DFT results

Q: What does DFT-PBEsol give for Ca₂Cu₉Au [Pmmm]?
A: The phonon-limited resistivity at 300 K is 6 μΩ cm.

Q: What does DFT-r2SCAN give for CuZn₃InS₅ [P1]?
A: The net magnetic moment is 0.0 μB/atom.

Task: estimate the DFT-r2SCAN result for BeAl₂SiO₆ [P4₂/nmc].
Answer: formation energy -3.1 eV/atom

Q: What does r²SCAN+rVV10 give for RbKPdP₂ [Cmcm]?
A: The density is 3.55 g/cm³, the energy above competing phases is 27 meV/atom and the cohesive energy is 3.27 eV/atom.

Q: What does the Bethe-Salpeter equation for an X-ray absorption spectrum (on r²SCAN's bands) give for SiS₂F₁₂ [R-3m]?
A: The cross-section at the first peak of the S K edge by the Bethe-Salpeter equation is 1.54 Mb.

Task: estimate the DFT-r2SCAN result for ZrW2O8 [P213].
Answer: static dielectric constant 12

Task: estimate the a fit to the RPA's screening (on r²SCAN's bands) result for Li₃Mg₂ZnAs₃ [I-4m2].
Answer: inverse range of the screening 1.15 Å⁻¹

Q: What does r²SCAN+rVV10, harmonic give for Cs₂AgAu [Fm-3m] (element: Ag)?
A: The root-mean-square displacement of Ag along one axis at 298 K by r2SCAN with dispersion forces is 0.24 Å.

Task: estimate the a fit to the RPA's screening (on r²SCAN's bands) result for SrThAsP [I41md].
Answer: inverse range of the screening 1.24 Å⁻¹

Task: estimate the AMSET (on r²SCAN's bands) result for Ag₃Cd₃Ga₁₁Te₂₀ [R3] (light: sun, lifetime: 1, gap: HSE06, bands: semilocal).
Answer: mobility of electrons in the cell 11.8 cm²/(V s) and mobility of holes in the cell 21.8 cm²/(V s)

Q: What does r²SCAN+rVV10 give for Zn₁₁(CN₂)₁₀(OH)F [Imm2]?
A: The formation energy is -0.3 eV/atom.

Q: What does DFT-r2SCAN give for LiCa₃C₂₀ [Pmmm]?
A: The volume is 10 Å³/atom.

Q: What does r²SCAN+rVV10 give for BiSbS₃(1 0 0) [Pnma]?
A: The ionization energy is 5.8 eV.

Q: What does r²SCAN's bands fitted to HSE06's (with spin-orbit coupling) give for Mg₄HgCd₂ZnSb₁₆ [I222] (temperature: 600, bands: hse06, carriers: holes, doping: 19)?
A: The band gap of the bands used, in HSE06 with spin-orbit coupling is 0.87 eV.

Q: What does DFT-r2SCAN give for Cs₃BaBiZrTe₃ [P2₁/c] (temperature: 300)?
A: The lattice thermal conductivity along c at 300 K by the Boltzmann equation in r2SCAN is 0.18 W/(m K).

Task: estimate the DFT-r2SCAN result for AgThPa2N5 [R3m].
Answer: density 9.78 g/cm³, energy above competing phases 158 meV/atom and cohesive energy 6.52 eV/atom